Calculated properties

Within r2SCAN+rVV10, Sn3PtRb2 (space group #189) is found to have a density of 5.54 g/cm³, an energy above competing phases of 148 meV/atom, a cohesive energy of 3.34 eV/atom and a states at Fermi level of 0.47 per eV per atom.

Within DFT-r2SCAN, the (100) surface of KLi2VS4 (space group I-42m) is found to have an ionization energy of 6.29 eV.

Within DFT-r2SCAN, La3O3(O2)2 (space group Cm) (remark: the magnetic order is undecided) is found to have a largest atomic moment of 0.35 μB, a magnetisation of 0.07 T and a lead of parallel spins over the best other order of 0.0 meV per magnetic atom.

Within DFT-r2SCAN, barium ruthenate (BaRuO3) (space group #166) is found to have a bulk modulus of 107 GPa.